CrSbS₃(001) surface in Pnma, #62, t_film = 6.3 Å by HSE12 -> net moment 0.6 μB per atom
Sn₅S₆(010) surface in C2/m, #12, t_film = 11.2 Å by r2SCAN+D3(BJ) -> electron affinity 4.4 eV
Hg₅CdS₂Se₂Te₂ in C2, #5 by PET-OMat-S (machine-learned potential) -> shear modulus (Hill average) 13.98 GPa, Young's modulus (Hill average) 37.66 GPa, highest zone-centre vibration of the computed cell 234.2 cm⁻¹, energy of mixing from Cd3SSeTe and Hg3SSeTe in the Imm2 structure -7.370 meV/atom, Poisson's ratio (Hill average) 0.347, longitudinal speed of sound in a polycrystal 2.908 km/s
CaGeO₃ wollastonite, point defect Na(Ca) (site 3 of 3), site fraction 1/6 by DFT-r2SCAN -> lattice constant a 7.305 Å, lattice constant b 7.620 Å, lattice constant c 8.081 Å, mean distance from the doped site to its 6 nearest neighbours 2.464 Å, change in volume per atom 0.263 %
Ba2Mg6Ge3 in P31m, neutral Ba vacancy, 33-atom cell by DFT-r2SCAN -> mean outward shift of the defect site's first shell of neighbours -0.053 Å, largest shift of a host atom 0.296 Å
monoclinic Lu2O3 in C2/m by DFT-r2SCAN -> lattice constant a 13.76 Å, lattice constant b 3.387 Å, lattice constant c 8.413 Å
Al₄AgNi₇Ti₄ in P-43m, #215 by EAM (force field) -> volume 14 Å³ per atom
Ba3SrCd4Sb4Br4 in Pm by PET-MAD-S 1.6 (machine-learned potential) -> bulk modulus 27 GPa
NiY₂Ge in P2₁/m, #11 by PET-OMat-S (machine-learned potential) -> shear modulus (Hill average) 35.90 GPa, Young's modulus (Hill average) 92.82 GPa, Poisson's ratio (Hill average) 0.293, longitudinal speed of sound in a polycrystal 4.560 km/s, transverse speed of sound in a polycrystal 2.469 km/s, elastic Debye temperature 293.7 K
SnTe₅(100) surface in P2/m, #10, t_film = 21.9 Å by DFT-r2SCAN -> density of states within about 0.2 eV of the Fermi level 0.603 states/eV per atom
LaSc2Al2 in P4/mbm, (100) surface, 17.0 Å film by DFT-HSE06 (remark: doubtful: it includes the strain energy of another functional's geometry) -> surface energy 1.4 J/m²
CaMgSbI in R-3m, sheet, 2 layers by HSE06+D3 -> calculated band gap 2.1 eV